First-principles data

Co4RhPt intermetallic in Cmcm, #63 by r²SCAN -> spontaneous magnetization 1.47 T, P(EF) -60 %
barium nickel technetium oxide Ba2NiTcO6 in R-3m, #166 by r²SCAN+U -> spontaneous magnetization 0.26 T
calcium cobalt hydride CaCoH4 in Cmcm, #63 by r²SCAN -> spontaneous magnetization 0.23 T, P(EF) 100 %
Zr3RuAl3Si2 in P-62m by r²SCAN -> spontaneous magnetization 0.022 T, P(EF) -2 %